compound & symmetry & method & result \\
\hline
F6 Ge1 Hg3 Se2 & No. 164 & HSE06 & theoretical smallest direct gap 4.13 eV; theoretical band gap in the presence of spin-orbit coupling 3.79 eV; theoretical E$_{g}$^dir (with SOC) 4.15 eV \\
LiHfRhSn & F-43m & r²SCAN & mean atomic volume 16.4 Å^3/atom \\